Q: What does r²SCAN give for Sn4Pd4Sc3 in Immm?
A: The Pd–Sn nearest-neighbor distance is 2.63 Å and the Sc–Sn nearest-neighbor distance is 3.04 Å.